Simulation summary

| Compound | Space group | Functional | Computed widest gap near the Fermi level [eV] | Computed gap between filled and empty levels [eV] |
|---|---|---|---|---|
| NbTaLiNaO6 | R3 | HSEsol | 4.662 | 4.662 |